First-principles data

α-cristobalite SiO2(101) with 4.9 single silanols per nm², Al atom (in CH4Al; bonded to H and C, and to 2 O of the surface) of the adsorbed product of the step O-AlMe(OiPr)* → O-AlHMe* + Me2C=O (earlier: AlMe2(OiPr) monomer binds at O-H and loses Me as CH4), coverage 0.61 per nm² / r2SCAN+rVV10 (remark: the product may have lower forms) / bond length Al-H: 1.61 Å / bond length Al-C: 1.94 Å / shortest bond length Al-O (to the surface): 1.74 Å / longest bond length Al-O (to the surface): 1.99 Å / height above the adsorbate-free surface's top heavy atom: 0.9 Å